the fcc Cu(111) / about 15 Å of melt-quenched TiN / fcc Cu(111) junction, the lowest in energy of 3 small samples, listed from the bottom up, close-packed rows parallel, the two leads twinned by PBEsol (remark: the same calculation in r2SCAN missed its lab check; a learned potential made the glass; the film is partly ordered) → W_sep,rigid at the weakest cut 2.61 J/m², relaxed work of separation at the weakest rigid cut 2.11 J/m², rigid W_sep between the lower Cu and the TiN 2.61 J/m², unrelaxed separation work between the TiN and the overlying Cu 2.73 J/m²
the fcc Cu(111) / about 10 Å of melt-quenched W2C / fcc Cu(111) junction, mean of 3 small samples, listed from the bottom up, close-packed rows parallel, the two leads twinned by r²SCAN (remark: this method missed its lab check; a learned potential made the glass) → W_sep,rigid at the weakest cut 3.11 J/m², relaxed work of separation at the weakest rigid cut 2.92 J/m²
L12 Al3Sc(111) / about 5 Å of melt-quenched TaN / L12 Al3Sc(111) junction, the lowest in energy of 3 small samples, listed from the bottom up, close-packed rows parallel, the two leads aligned by r²SCAN (remark: this method missed its lab check; a learned potential made the glass; the film has reacted with the leads) → W_sep,rigid at the weakest cut 2.66 J/m², rigid work of separation (between the lower Al3Sc and the TaN) 4.37 J/m², rigid work of separation (between the TaN and the upper Al3Sc) 4.52 J/m²
AlN (P63mc), cleavage on the (01-12) plane, wurtzite structure, a corrugated cut whose sides interlock by 0.61 Å, with N outermost on both sides by r²SCAN (remark: not checked against measurements; may depend on the slab's thickness; this cut was chosen for its relaxed work, and a flat one may break fewer bonds) → unrelaxed cleavage energy (total for both faces) 9.09 J/m², unrelaxed cleavage energy per broken bond 3.23 eV
~10 Å melt-quenched Ti2ON barrier between hcp Ru(0001) contacts, the lowest in energy of 3 small samples, listed from the bottom up, close-packed rows parallel by r²SCAN (remark: this method missed its lab check; a learned potential made the glass; the film is partly ordered) → W_sep,rigid at the weakest cut 3.68 J/m², relaxed work of separation at the weakest rigid cut 1.73 J/m², rigid W_sep between the lower Ru and the Ti2ON 4.75 J/m², unrelaxed separation work between the Ti2ON and the overlying Ru 4.57 J/m²
CsCl-type RhAl(110) / about 10 Å of melt-quenched TiN / CsCl-type RhAl(110) junction, the lowest in energy of 3 small samples, listed from the bottom up, close-packed rows parallel by RPBE (remark: the same calculation in r2SCAN missed its lab check; a learned potential made the glass) → W_sep,rigid at the weakest cut 2.09 J/m², relaxed work of separation at the weakest rigid cut 1.67 J/m², rigid work of separation (between the lower RhAl and the TiN) 2.09 J/m², rigid work of separation (between the TiN and the upper RhAl) 2.67 J/m²
the hcp Ru(0001) / about 10 Å of melt-quenched Ta2N / hcp Ru(0001) junction, mean of 3 small samples, listed from the bottom up, close-packed rows parallel by r²SCAN (remark: this method missed its lab check; a learned potential made the glass; the film is partly ordered; it has moments that may be an artifact) → W_sep,rigid at the weakest cut 4.94 J/m², relaxed work of separation at the weakest rigid cut 3.39 J/m²
fcc Ir(111) / melt-quenched TaN (≈ 20 Å) / fcc Ir(111) trilayer, the lowest in energy of 3 small samples, listed from the bottom up, close-packed rows parallel, the two leads aligned by RPBE (remark: the same calculation in r2SCAN missed its lab check; a learned potential made the glass) → W_sep,rigid at the weakest cut 3.13 J/m², relaxed work of separation at the weakest rigid cut 2.90 J/m², rigid W_sep between the lower Ir and the TaN 5.22 J/m², unrelaxed separation work between the TaN and the overlying Ir 5.31 J/m²
the fcc Rh(111) / about 15 Å of melt-quenched TiN / fcc Rh(111) junction, the lowest in energy of 3 small samples, listed from the bottom up, close-packed rows parallel, the two leads aligned by PBEsol (remark: the same calculation in r2SCAN missed its lab check; a learned potential made the glass; the film is partly ordered) → W_sep,rigid at the weakest cut 3.98 J/m², relaxed work of separation at the weakest rigid cut 3.84 J/m², rigid W_sep between the lower Rh and the TiN 5.63 J/m², unrelaxed separation work between the TiN and the overlying Rh 5.08 J/m²
bcc Mo(110) / about 10 Å of melt-quenched Ta / bcc Mo(110) junction, the lowest in energy of 2 small samples, listed from the bottom up, close-packed rows parallel by RPBE (remark: the same calculation in r2SCAN missed its lab check; a learned potential made the glass; the film has at least partly crystallized) → W_sep,rigid at the weakest cut 4.28 J/m², relaxed work of separation at the weakest rigid cut 4.03 J/m², rigid work of separation (between the lower Mo and the Ta) 5.24 J/m², rigid work of separation (between the Ta and the upper Mo) 5.27 J/m²
lead sulphide (Fm-3m, No. 225), cleavage along the (100) plane, cut between atomic planes 2.99 Å apart, with Pb and S outermost on both sides by r²SCAN (remark: not checked against measurements) → unrelaxed cleavage energy (total for both faces) 0.641 J/m², theoretical cohesive strength for rigid-block separation 4.69 GPa, crack opening at the maximum of the traction–separation curve 0.45 angstrom, unrelaxed cleavage energy per broken bond 0.36 eV
CaF2 (Fm-3m), cleavage on the (211) plane, fluorite-type structure, cut between atomic planes 1.11 Å apart, with Ca and F outermost on both sides by r²SCAN+rVV10 on r²SCAN geometries (remark: not checked against measurements) → unrelaxed cleavage energy (total for both faces) 3.06 J/m², maximum traction under rigid separation (estimated at the r2SCAN peak-traction opening) 15.5 GPa
fcc Cu(111) / melt-quenched W2N (≈ 10 Å) / fcc Cu(111) trilayer, mean of 3 small samples, listed from the bottom up, close-packed rows parallel, the two leads twinned by r²SCAN (remark: this method missed its lab check; a learned potential made the glass) → W_sep,rigid at the weakest cut 2.92 J/m², relaxed work of separation at the weakest rigid cut 2.59 J/m²
C11b MoSi2(110) / about 10 Å of melt-quenched TiN / C11b MoSi2(110) junction, the lowest in energy of 3 small samples, listed from the bottom up, close-packed rows parallel by r²SCAN (remark: this method missed its lab check; a learned potential made the glass) → W_sep,rigid at the weakest cut 2.63 J/m², relaxed work of separation at the weakest rigid cut 1.45 J/m², rigid work of separation (between the lower MoSi2 and the TiN) 3.50 J/m², rigid work of separation (between the TiN and the upper MoSi2) 2.63 J/m²
~10 Å melt-quenched Ti3SiN4 barrier between hcp Ru(0001) contacts, the lowest in energy of 3 small samples, listed from the bottom up, close-packed rows parallel by r²SCAN (remark: this method missed its lab check; a learned potential made the glass) → W_sep,rigid at the weakest cut 3.70 J/m², relaxed work of separation at the weakest rigid cut 2.73 J/m², rigid W_sep between the lower Ru and the Ti3SiN4 3.70 J/m², unrelaxed separation work between the Ti3SiN4 and the overlying Ru 4.14 J/m²
the bcc W(110) / about 10 Å of melt-quenched TiN / bcc W(110) junction, mean of 3 small samples, listed from the bottom up, close-packed rows parallel by r²SCAN (remark: this method missed its lab check; a learned potential made the glass; the film is partly ordered) → W_sep,rigid at the weakest cut 4.88 J/m², relaxed work of separation at the weakest rigid cut 3.17 J/m²